crystal	space group	functional	bulk modulus [GPa]
GeSeS	I-42d, No. 122	DFT (PBEsol)	3
Cs2CaCdF6	Fm-3m, No. 225	r2SCAN meta-GGA	60
BaPb2	Pnma, No. 62	r2SCAN meta-GGA	21
NaMo3O8	Amm2, No. 38	r2SCAN meta-GGA	206